First-principles data

## single Ru adatom on the Cu(100) surface whose outermost layer is one-quarter Zn
transition-state theory on r²SCAN+rVV10 results
remark: not checked against measurements; the added element's arrangement is assumed
rate per path of hopping in the easiest direction (25 °C): 0.0055 s⁻¹
rate per path of hopping in the easiest direction (100 °C): 5.3 s⁻¹
rate per path of hopping in the easiest direction (250 °C): 13000 s⁻¹
rate per path of hopping in the easiest direction (400 °C): 1e+06 s⁻¹